formula & symmetry & functional & lowest Ce³⁺ 4f–5d absorption energy [eV] & 5d-to-4f radiative transition energy of trivalent cerium [eV] \\
\hline
AlSrSiN$_{3}$ & Cc, monoclinic & r2SCAN+U ΔSCF, scaled to measurement & 2.86 & 2.51 \\